Computed values

Q: What does PBE give for SrSc2ZrO6 (R32)?
A: The electron effective mass m* is 0.71 m_0.

Q: What does GW (G0W0@PBE) give for GeSiO<sub>4</sub> (Cmmm) (constrained to the SnSiO<sub>4</sub> lattice)?
A: The calculated lowest direct band-gap energy E<sub>dir</sub> is 2.426 eV.

Task: estimate the PBEsol result for LaIn<sub>2</sub>Sn (P4/mmm) (biaxially strained by +1.5% in the (110) plane, cell otherwise fixed) (remark: doubtful: the k-mesh, or the interpolation on it, may be too coarse).
Answer: electronic density of states near the Fermi level (within about 0.2 eV) 0.643 states/eV per atom and average Fermi velocity 4.767 10⁵ m/s

Q: What does PBE0@PBE give for Ba3HfZr2O9 (Cmmm)?
A: The calculated bandgap energy is 5.84 eV.

Q: What does r²SCAN give for CuPt-ordered InGaAs<sub>2</sub> (R3m) (remark: without LO-TO splitting)?
A: The maximum zone-center phonon frequency (no LO-TO splitting) is 249 cm-1.

Task: estimate the PBEsol result for HfGeO<sub>4</sub> (Cmmm).
Answer: maximum first-shell bond length around oxygen 2.101 Å

Task: estimate the PBE result for TaNbO<sub>5</sub> (P2<sub>1</sub>/m) (biaxially strained by +1.6% in the (001) plane, cell otherwise fixed).
Answer: average distance from each atom to its closest neighbor 1.890 Å, minimum first-shell distance around Nb 1.783 Å and maximum first-shell bond length around niobium 2.230 Å

Q: What does PBE give for a 2D form of FeTaSe<sub>4</sub> (+1.2% uniaxial strain along the shortest lattice vector)?
A: The electronic density of states near the Fermi level (within about 0.2 eV) is 0.287 states/eV per atom, the energy difference ΔE with respect to the unstrained lattice is 1.236 meV/atom and the uniaxial stress (tension positive) is 1.012 N/m.